- CuSnAgIn (Pmm2): DFT (LDA) (remark: doubtful: it includes the strain energy of another functional's geometry) formation energy from the elements 0.12 eV/atom
- F6GeNaTl (No. 216): PET-MAD-S 1.6 (machine-learned potential) formation energy from the elements -2.70 eV/atom